Formula; Case; Theory; Remark; Thermodynamic energy threshold E_thr at 0 K [eV]
loss of H⁻ from NH₂OH on gas-phase electron attachment to leave neutral H₂NO; parent molecule: hydroxylamine; r²SCAN-D4//ωB97X-D3(BJ); not checked against measurements; 2.26
dissociative (e,2e) reaction of gas-phase SbOCl₂ leading to neutral SbOCl and the Cl⁺ ion; -; PBE0-D3(BJ)//ωB97X-D3(BJ); not checked against measurements; 14.88
gas-phase dissociative ionization e⁻ + PH2(SiMe3) → PH(SiMe3)⁺ (rearranged) + H + 2 e⁻; -; r²SCAN-D4//ωB97X-D3(BJ); not checked against measurements; 10.55
gas-phase dissociative electron attachment e⁻ + Hf(NMe2)2(OiPr) → Hf(NMe2)(OiPr) + NMe2⁻; -; PBE0-D3(BJ)//ωB97X-D3(BJ); not checked against measurements; 3.35
the gas-phase dissociative ionization e⁻ + MnI → Mn + I⁺ + 2 e⁻; -; PBE0-D3(BJ)//ωB97X-D3(BJ); "not checked against measurements; includes a large, rough spin-orbit shift"; 12.88
the gas-phase dissociative electron attachment e⁻ + Hf(NEtMe)4 → Hf(NEtMe)3 + NEtMe⁻; -; ωB97M-V//ωB97X-D3(BJ); not checked against measurements; 3.60
gas-phase electron-impact dissociative ionization e + RhClBr → RhBr⁺ + Cl + 2e; -; ωB97M-V//ωB97X-D3(BJ); not checked against measurements; 11.76
loss of H⁻ from SiH₂ClBr on gas-phase electron attachment to leave neutral SiHClBr; -; B2GP-PLYP-D3(BJ)//ωB97X-D3(BJ); not checked against measurements; 3.24
the gas-phase ion-pair formation e⁻ + Hf(OEt)3 → Hf(OEt)2⁺ + OEt⁻ + e⁻; -; ωB97M-V//ωB97X-D3(BJ); not checked against measurements; 9.38
gas-phase dissociative ionization e⁻ + Ta(NtBu)(NEtMe) → Ta(NtBu) + NEtMe⁺ (rearranged) + 2 e⁻; -; ωB97M-V//ωB97X-D3(BJ); not checked against measurements; 8.85
Cl-loss channel forming FeOCl⁻ in DEA to gaseous FeOCl₂; -; r²SCAN-D4//ωB97X-D3(BJ); not checked against measurements; 0.45
the gas-phase dissociative electron attachment e⁻ + BH2(NHMe) → BH(NHMe) + H⁻; -; PBE0-D3(BJ)//ωB97X-D3(BJ); not checked against measurements; 3.75
the gas-phase dissociative electron attachment e⁻ + SiH2Ph → SiH2 + Ph⁻; -; B2GP-PLYP-D3(BJ)//ωB97X-D3(BJ); not checked against measurements; 2.28
the gas-phase dissociative ionization e⁻ + Zr(NMe2)(OH)3 → Zr(OH)3 + NMe2⁺ + 2 e⁻; -; ωB97M-V//ωB97X-D3(BJ); "not checked against measurements; a ground state's spin is unsure; the ion is taken intact, though it has a lower isomer"; 12.47
dissociative (e,2e) reaction of gas-phase MoFCl₅ leading to neutral MoCl₅ and the F⁺ ion; -; ωB97M-V//ωB97X-D3(BJ); not checked against measurements; 19.94
dissociative (e,2e) reaction of gas-phase CHCl₂Br leading to neutral CHClBr and the Cl⁺ ion; -; r²SCAN-D4//ωB97X-D3(BJ); -; 16.02